Relaxed structures from a DFT study of interstitial Ir in Al2O3 (R-3c)

They can include metastable forms, forms that only their symmetry keeps from distorting, and reference structures, such as a clean host or a free molecule. Many lattices were held, and may come from another functional. Learned potentials proposed many of the starting structures, and made any amorphous part.

A supercell with the defect (152 Al, 1 Ir and 228 O atoms, charge +1), relaxed in r2SCAN:
381
Lattice="4.7596 8.2438 12.9963 -4.7596 8.2438 -12.9963 -11.8989 6.8698 8.6642" pbc="T T T"
Al -4.757 8.247 -11.067
Al -7.135 9.621 -10.583
O -5.489 9.515 -9.74
Al -9.521 10.991 -8.911
Al -4.756 8.248 -8.422
O -3.835 6.873 -7.583
O -6.409 8.141 -7.583
O -4.034 9.736 -7.578
O -6.227 11.013 -7.565
Al -7.141 9.614 -6.737
Al -2.377 6.87 -6.258
Al -9.533 10.968 -6.263
Al -4.752 10.987 -6.249
O -3.296 5.499 -5.415
O -5.484 6.761 -5.416
O -7.869 8.341 -5.41
O -3.105 8.352 -5.416
O -5.679 9.611 -5.414
O -7.882 10.826 -5.41
O -3.103 10.872 -5.414
O -10.31 12.437 -5.424
O -5.486 12.471 -5.378
O -8.166 13.498 -5.434
O -12.828 13.74 -5.417
Al -2.377 4.127 -4.572
Al -4.751 8.24 -4.573
Al -7.129 12.239 -4.552
Al -11.949 12.343 -4.576
Al -2.35 12.343 -4.571
Al -4.748 5.5 -4.094
Al -7.141 9.567 -4.083
Al -2.375 9.611 -4.089
Al -9.591 13.628 -4.102
Al -14.285 13.744 -4.091
Al -4.69 13.693 -4.006
O -1.629 11.09 -3.253
O -13.366 12.361 -3.252
O -1.647 2.863 -3.243
O -1.651 5.383 -3.248
O -4.025 6.976 -3.249
O -6.213 8.223 -3.247
O -1.455 8.241 -3.25
O -8.791 9.496 -3.242
O -4.024 9.493 -3.247
O -11.169 11.099 -3.245
O -6.401 11.056 -3.234
O -8.562 12.348 -3.215
O -3.792 12.318 -3.227
O -11.194 13.613 -3.249
O -1.638 13.622 -3.241
O -13.55 15.225 -3.249
O -6.147 13.519 -2.832
Al -7.143 6.864 -2.402
Al -2.376 6.868 -2.409
Al -9.517 10.976 -2.391
Al -4.74 10.961 -2.377
Al -11.903 15.112 -2.409
Al -7.069 15.039 -2.11
Al -2.379 4.121 -1.923
Al -4.757 8.227 -1.924
Al -11.9 12.359 -1.921
Al -2.367 12.352 -1.917
Al -14.281 16.49 -1.922
Al -7.104 12.309 -1.843
O -0.725 1.488 -1.079
O -0.73 4.011 -1.078
O -3.109 5.602 -1.084
O -5.682 6.859 -1.083
O -0.922 6.868 -1.084
O -7.87 8.124 -1.082
O -3.106 8.125 -1.082
O -10.249 9.726 -1.079
O -5.483 9.7 -1.075
O -0.722 9.724 -1.082
O -12.82 10.991 -1.081
O -8.061 10.968 -1.057
O -3.282 10.975 -1.076
O -10.244 12.252 -1.08
O -0.722 12.251 -1.08
O -3.107 13.846 -1.077
O -12.623 13.853 -1.083
O -15.199 15.117 -1.081
O -10.42 15.112 -1.104
O -0.913 15.113 -1.081
O -12.62 16.376 -1.088
O -7.873 16.362 -1.076
O -5.464 12.179 -0.975
O -7.861 13.825 -0.993
O -5.645 15.175 -0.97
Al -4.76 5.491 -0.249
Al -7.132 9.597 -0.23
Al -2.371 9.61 -0.247
Al -14.279 13.74 -0.241
Al -9.536 13.732 -0.218
Al -4.738 13.716 -0.211
Al 0.005 2.75 0.242
Al -7.145 6.862 0.238
Al -2.38 6.867 0.231
Al 0.003 10.993 0.237
Al -11.905 15.117 0.241
Al -9.52 10.983 0.256
Al -4.752 10.979 0.272
Al -2.371 15.117 0.254
Al -7.138 15.112 0.392
O -1.648 2.639 1.086
O -4.035 4.231 1.076
O -6.221 5.489 1.077
O -1.46 5.496 1.086
O -4.033 6.755 1.075
O -6.418 8.346 1.075
O -1.649 8.353 1.078
O -8.602 9.609 1.09
O -3.833 9.614 1.082
O -11.172 10.882 1.085
O -6.416 10.863 1.103
O -1.646 10.881 1.079
O -13.547 12.48 1.081
O -8.797 12.474 1.099
O -4.017 12.477 1.107
O -10.979 13.744 1.081
O -6.209 13.73 1.119
O -1.452 13.743 1.081
O -13.551 15.005 1.079
O -8.803 15.008 1.112
O -4.019 15.001 1.102
O -11.17 16.599 1.077
O -6.413 16.614 1.114
O -1.646 16.604 1.092
O -13.36 17.862 1.082
O -8.598 17.859 1.077
Al -2.384 4.117 1.919
Al -9.524 8.238 1.926
Al -4.768 8.243 1.897
Al 0.008 8.252 1.904
Al -7.143 12.35 1.942
Al -11.901 12.366 1.927
Al -2.366 12.37 1.922
Al -14.278 16.486 1.927
Al -9.531 16.499 1.939
Al -4.746 16.492 1.938
Al -4.783 5.494 2.389
Al 0.012 5.49 2.395
Al -11.895 9.621 2.408
Al -7.155 9.617 2.407
Al -2.374 9.636 2.392
Al -9.525 13.738 2.426
Al -4.75 13.742 2.426
Al 0.006 13.749 2.404
Al -11.9 17.859 2.405
Al -7.139 17.864 2.417
O -3.107 2.863 3.249
O -5.686 4.12 3.243
O -7.873 5.38 3.243
O -3.125 5.376 3.222
O -5.508 6.989 3.226
O -0.716 6.99 3.224
O -8.067 8.243 3.25
O -3.313 8.252 3.21
O -5.502 9.516 3.229
O -0.717 9.522 3.23
O -12.629 11.103 3.25
O -3.102 11.12 3.237
O -0.916 12.381 3.239
O -12.627 13.628 3.248
O -0.726 15.232 3.25
O -12.818 16.484 3.246
O -10.249 17.75 3.245
O -12.614 19.343 3.247
O -7.872 19.346 3.245
O -0.928 4.138 3.262
O -10.249 9.507 3.251
O -7.874 11.104 3.255
O -10.446 12.364 3.252
O -5.687 12.372 3.251
O -7.87 13.632 3.255
O -3.1 13.643 3.255
O -10.252 15.226 3.255
O -5.488 15.229 3.254
O -8.062 16.489 3.252
O -3.3 16.496 3.251
O -5.486 17.754 3.25
Al -2.378 6.864 3.924
Al -0.005 2.754 4.097
Al -7.153 6.866 4.081
Al -9.523 10.992 4.094
Al -4.765 11.015 4.07
Al 0.005 11.012 4.077
Al -11.9 15.113 4.093
Al -7.14 15.117 4.101
Al -2.375 15.129 4.093
Al -9.523 19.234 4.09
Al -4.81 8.289 4.52
Al 0.022 8.268 4.548
Al -2.387 4.137 4.581
Al -9.523 8.247 4.573
Al -11.901 12.366 4.575
Al -7.149 12.376 4.581
Al -2.387 12.406 4.556
Al -9.521 16.484 4.577
Al -4.763 16.49 4.577
Al -11.893 20.61 4.573
O -3.924 6.879 5.331
O -1.672 8.26 5.32
O -4.058 9.797 5.33
O -4.047 4.008 5.402
O 0.715 4.021 5.424
O -6.431 5.604 5.4
O -1.691 5.691 5.4
O -8.603 6.87 5.414
O 0.911 6.877 5.416
O -11.17 8.134 5.417
O -6.423 8.144 5.41
O -8.8 9.732 5.415
O 0.729 9.74 5.416
O -10.981 10.993 5.417
O -6.238 11.009 5.414
O -1.442 11.053 5.39
O -8.799 12.259 5.415
O -4.04 12.287 5.399
O 0.74 12.264 5.415
O -11.171 13.85 5.415
O -6.414 13.859 5.417
O -1.648 13.866 5.416
O -8.599 15.114 5.416
O -3.837 15.124 5.413
O -11.167 16.373 5.415
O -6.413 16.378 5.414
O -8.793 17.971 5.41
O -4.032 17.972 5.415
O -10.975 19.234 5.414
O -6.225 19.228 5.408
O -8.792 20.496 5.413
Al -4.808 5.471 6.231
Al -2.418 9.78 6.191
Al -0.018 5.501 6.265
Al -11.895 9.619 6.261
Al -7.157 9.633 6.254
Al -9.522 13.742 6.258
Al 0.004 13.748 6.256
Al -4.761 13.759 6.257
Al -11.89 17.855 6.257
Al -7.149 17.856 6.255
Al -2.541 7.167 6.391
Al -7.157 6.874 6.729
Al 2.386 6.854 6.744
Al -9.529 10.999 6.74
Al -4.788 11.027 6.723
Al 0.017 11.01 6.734
Al -11.897 15.112 6.738
Al -7.144 15.114 6.742
Al -2.376 15.118 6.737
Al -9.526 19.232 6.734
O -3.314 8.677 7.368
O -3.108 11.009 7.549
O 1.494 5.468 7.599
O -5.485 6.741 7.555
O -10.249 6.76 7.583
O -0.543 6.76 7.58
O -7.873 8.355 7.583
O 1.683 8.364 7.58
O -10.442 9.62 7.585
O -0.936 9.631 7.563
O -5.732 9.659 7.572
O -7.892 10.891 7.587
O 1.655 10.88 7.588
O -10.252 12.479 7.582
O -5.5 12.494 7.582
O -0.717 12.489 7.581
O -8.066 13.742 7.582
O -3.308 13.77 7.585
O -10.248 15.002 7.581
O -5.495 15.007 7.582
O -7.871 16.596 7.581
O -10.44 17.86 7.579
O -5.688 17.852 7.582
O -7.884 19.109 7.58
O -10.247 20.721 7.58
Al -9.523 8.243 8.424
Al -4.816 8.281 8.36
Al 0.073 8.303 8.419
Al -11.899 12.368 8.419
Al -7.148 12.372 8.424
Al -2.371 12.426 8.423
Al -9.518 16.488 8.42
Al -4.765 16.481 8.425
Al -11.894 20.607 8.423
Ir -2.319 6.646 8.522
Al -2.42 9.694 8.825
Al -7.159 9.632 8.902
Al 2.412 9.63 8.907
Al -9.518 13.741 8.904
Al -4.768 13.744 8.906
Al -7.138 17.854 8.907
O -4.044 6.887 9.693
O -6.207 8.236 9.73
O -1.481 8.221 9.667
O -4.031 9.485 9.729
O 0.733 9.508 9.748
O -6.412 11.104 9.747
O -1.655 11.105 9.735
O 0.922 12.365 9.748
O -11.168 13.628 9.743
O -1.646 13.63 9.747
O -8.79 15.225 9.748
O -10.971 16.491 9.742
O -6.219 16.484 9.749
O -8.788 17.75 9.748
O -11.168 19.347 9.745
O -11.17 21.875 9.748
O 0.749 6.999 9.784
O -10.977 8.246 9.751
O 3.308 8.246 9.751
O -8.793 9.506 9.753
O -11.17 11.103 9.752
O -8.599 12.367 9.751
O -3.84 12.373 9.752
O -6.414 13.629 9.75
O -4.034 15.222 9.752
Al 2.41 6.862 10.602
Al -9.516 10.994 10.594
Al -4.763 10.998 10.585
Al -0.007 11 10.585
Al -7.142 15.113 10.591
Al -9.522 19.232 10.589
Al 0.065 8.245 11.106
Al -4.766 8.262 11.064
Al -7.141 12.369 11.073
Al -2.386 12.363 11.069
Al -9.513 16.49 11.068
Al -4.761 16.481 11.074
O 1.681 8.138 11.932
O -10.251 9.732 11.92
O -5.49 9.729 11.905
O -0.738 9.712 11.889
O -8.062 10.993 11.914
O -3.303 10.981 11.904
O 1.455 10.987 11.913
O -0.734 12.246 11.908
O -10.249 12.256 11.917
O -5.489 12.252 11.913
O -3.11 13.846 11.914
O -7.869 13.851 11.916
O -10.438 15.116 11.912
O -5.683 15.112 11.915
O -7.868 16.376 11.914
O -10.244 17.975 11.911
O -10.245 20.501 11.912
Al -7.143 9.622 12.755
Al -2.38 9.623 12.76
Al 2.393 9.627 12.767
Al -9.516 13.74 12.758
Al -4.762 13.739 12.755
Al -7.14 17.859 12.756
Al -9.524 10.993 13.242
Al -4.762 10.993 13.236
Al 0.003 10.993 13.235
Al -7.139 15.113 13.237
Al -9.512 19.239 13.237
O 0.921 9.62 14.077
O -6.411 10.879 14.074
O -1.65 10.879 14.07
O -8.792 12.476 14.08
O -4.031 12.473 14.074
O -6.218 13.738 14.079
O -8.791 15 14.078
O -4.032 14.998 14.079
O -6.412 16.598 14.08
O -8.596 17.862 14.08
Al -7.136 12.364 14.921
Al -2.385 12.362 14.915
Al -9.509 16.488 14.917
Al -4.762 13.738 15.4
O -5.679 12.364 16.243
O -7.863 13.626 16.247
O -5.488 15.224 16.245
O -8.051 16.492 16.249
Al -7.133 15.111 17.087
Al -2.39 12.357 17.56
O -6.409 13.852 18.41
Al -4.763 13.736 19.252
Al -7.134 15.118 19.737
